When GePd2Si (001) (space group P21) (t_film = 21.4 Å) is calculated with PBEsol (remark: doubtful: it includes the strain energy of another functional's geometry), the E_surf is 0.95 J/m^2.
When AlMo3 (010) (space group Immm) (t_film = 8.8 Å) is calculated with revPBE (remark: doubtful: it includes the strain energy of another functional's geometry), the E_surf is 2.28 J/m^2.
Experiment gives GaP (zinc-blende, F-43m) a surface energy of 1.9 J/m² ((110) face). We ran PBE on 2H-gallium phosphide (10-10) (t_film = 10.1 Å) and found that its E_surf is 0.64 J/m^2.
When NiPdSi4 (11-20) (space group R-3m) (t_film = 7.9 Å) is calculated with PBEsol, the E_surf is 1.09 J/m^2.
We ran AM05 on Ge2NOP (010) (space group Cc) (t_film = 9.3 Å) (remark: doubtful: it includes the strain energy of another functional's geometry) and found that its E_surf is 0.87 J/m^2.
We ran SevenNet-l3i5 (machine-learned potential) on CuAu-type BiNa (101) (t_film = 14.1 Å) and found that its E_surf is 0.23 J/m^2.
We ran r2SCAN+D3(BJ)-ATM on Mg3O5Zn2 (110) (space group I4/mmm) (t_film = 4.2 Å) and found that its E_surf is 1.14 J/m^2.
When KS2Sb (001) (space group C2/c) (t_film = 5.9 Å) is calculated with PBEsol, the E_surf is 0.21 J/m^2.
We ran PBE on hexagonal cadmium telluride (10-10) (t_film = 11.9 Å) (remark: doubtful: it includes the strain energy of another functional's geometry) and found that its E_surf is 0.24 J/m^2.
As measured, ZrO2 (monoclinic, P21/c) has a mean surface energy of 1.9 J/m² (surface enthalpy, derived from calorimetric data). We ran PBE on zirconia (100) (space group Pca21) (t_film = 7.9 Å) (remark: doubtful: it includes the strain energy of another functional's geometry) and found that its E_surf is 1.28 J/m^2.
We ran PBE on GeTe4Zr (110) (space group Cmc21) (t_film = 11.5 Å) and found that its E_surf is 0.51 J/m^2.
When L12 Pt3Zn (111) (t_film = 8.9 Å) is calculated with PBEsol, the E_surf is 1.70 J/m^2.
We ran PBEsol on As2CsFe2 (101) (space group I4/mmm) (t_film = 7.2 Å) and found that its E_surf is 0.89 J/m^2.
We ran MACE-MPA-0 (machine-learned potential) on LaNiSi2 (001) (space group Cmcm) (t_film = 8.2 Å) and found that its E_surf is 1.22 J/m^2.
When the (010) surface of PtPdGeSi (space group P21/m) (5.4 Å film) is calculated with LDA (remark: doubtful: it includes the strain energy of another functional's geometry), the E_surf is 1.72 J/m^2.
When CoCu (11-20) (space group P-6m2) (t_film = 9.9 Å) is calculated with PBEsol, the E_surf is 2.30 J/m^2.
When the (010) surface of GaAl4As5 (space group Cm) (4.0 Å film) is calculated with MACE-MPA-0 (machine-learned potential), the E_surf is 0.61 J/m^2.
When the (010) surface of orthorhombic PtSi (space group Pnma) (5.5 Å film) is calculated with r2SCAN+SOC (remark: doubtful: it includes the strain energy of another functional's geometry), the E_surf is 1.55 J/m^2.
We ran LDA on Mg4O5Zn (010) (space group Immm) (t_film = 4.2 Å) (remark: doubtful: it includes the strain energy of another functional's geometry) and found that its E_surf is 1.20 J/m^2.
We ran PET-OMat-S (machine-learned potential) on CSi7 (11-20) (space group R3m) (t_film = 3.7 Å) and found that its E_surf is 0.84 J/m^2.
When the (11-20) surface of Hg2STe (space group R3m) (8.8 Å film) is calculated with PBEsol, the E_surf is 0.11 J/m^2.
When CoNiRu (11-20) (space group P3m1) (t_film = 3.8 Å) is calculated with MACE-MPA-0 (machine-learned potential), the E_surf is 2.40 J/m^2.
We ran LDA on indium oxide (100) (space group C2/m) (t_film = 12.9 Å) (remark: doubtful: it includes the strain energy of another functional's geometry) and found that its E_surf is 0.84 J/m^2.
When HfO4Sn (110) (space group I41md) (t_film = 4.8 Å) is calculated with MACE-MPA-0 (machine-learned potential), the E_surf is 1.07 J/m^2.